- RhSF (#156), P atom occupying a S lattice site: r²SCAN+rVV10 with HSE06 band edges spectral width of the emission at room temperature (h⁺ capture, initial q = -1) 0.34 eV